Calculated properties

We ran hybrid DFT (HSE06) on the Sc2MnNiO6(010) surface in P21/c (film 5.3 angstroms in thickness) (remark: not the ground state) and found that its ionization energy is 6.91 eV.
When Pt3Cu4 in R3 is calculated with PET-MAD-S 1.6 (machine-learned potential), the bulk modulus is 175 GPa.